First-principles data

Crystal & Space group & Functional & Isochoric specific heat at 298 K [J/(g K)] \\
\hline
Ca5MgTe6 & C2/m & r2SCAN+rVV10 & 0.292 \\